Calculated properties

## AuAg3 (R-3m), (11-20) face, d_slab = 4.3 Å
BLYP results
E_vac − EF: 4.02 eV